Simulation summary

Rh-site Mo at the [1-10] symmetric tilt Σ3 (112) grain boundary in CsCl-type RhAl, one solute atom per 0.87 nm²
functional: DFT (r2SCAN)
remark: not checked against measurements
segregation energy from a substitutional site in bulk RhAl (negative if bound) (most stable site): -0.26 eV